Within one-shot HSE06 on r²SCAN+rVV10 orbitals and geometries, a T-phase (P42/nmc) ZrO2 (100) film with 8 layers of metal ions and vacuum on both sides (indexed on a 3.6 × 3.6 × 5.2 Å cell, with 1 NH3 taken up on each face per 37 Å² cell) (remark: this method missed its lab check; it may have no barrier to the lower form; sensitive to the arrangement of H; only metastable; the k-mesh can miss a band edge) is found to have an IE from the bulk valence band edge (higher-E_vac face) of 8.05 eV and an ionization energy from the bulk VBM at the surface with the lower vacuum level of 7.11 eV. Within optB88-vdW//r²SCAN+rVV10, the reaction [C6H5S]* + Ru(EtCp)2 → EtCp* + [C6H5S]Ru(EtCp) (Ru(EtCp)2 = bis(ethylcyclopentadienyl)ruthenium) at a full inhibitor layer of benzenethiol (bound by PhSH → C6H5S* + ½ H2; 5.4 per nm²) on bare Cu(111) slab (1.48 nm² cell) (remark: not checked against measurements; a surface atom is drawn up, over an unknown barrier; an inhibitor lifts off the surface, over an unknown barrier; an unconfirmed saddle) is found to have a ΔETS (vs. separated reactants) of 1.70 eV and a surface reaction barrier starting from the adsorbed state of 2.52 eV. A complex of a vacancy on the O sublattice and a vacancy on the Be sublattice (VO–VBe) in wurtzite beryllia in P6_3mc (charge -2, atom: Be with 4 O at 1.54 to 1.71 Å, 2.6 Å from the defect) was studied in PBEsol ΔSCF on r²SCAN geometries (remark: such values missed their lab check, which had only other elements), where its Be 1s binding energy shift with respect to the pristine bulk equals -1.57 eV. Within RPBE, Sc at the Σ11 (113)[1-10] symmetric tilt grain boundary in fcc Rh (one solute atom per 0.84 nm²) (remark: the same calculation in r2SCAN missed its lab check) is found to have a minimum segregation energy over all sites, relative to a substitutional site in bulk Rh (negative if bound) of -0.24 eV.